First-principles data

- orthorhombic VMo(001) surface in Cmmm, slab: large: the study of adsorption in BEEF-vdW (on RPBE's structures) BEEF-vdW ensemble uncertainty in the N adsorption energy 0.19 eV, BEEF-vdW ensemble uncertainty in the O adsorption energy 0.24 eV, spread of the difference between the N* and O* binding energies across the BEEF-vdW ensemble 0.19 eV
- Ta4VGe3 in I4/mcm, (101) surface, slab: large: the study of adsorption in BEEF-vdW (on RPBE's structures) BEEF-vdW ensemble uncertainty in the N adsorption energy 0.24 eV
- Dy2SeS in R3m, (01-12) surface: the study of adsorption in BEEF-vdW (on RPBE's structures) BEEF-vdW ensemble uncertainty in the N adsorption energy 0.31 eV
- monoclinic ordered MoAs1.5P0.5(20-1) surface in Cm: the study of adsorption in BEEF-vdW (on RPBE's structures) BEEF-vdW ensemble uncertainty in the N adsorption energy 0.15 eV
- tetragonal MnAu4(121) surface in I4/m: the study of adsorption in BEEF-vdW (on RPBE's structures) BEEF-vdW ensemble uncertainty in the N adsorption energy 0.35 eV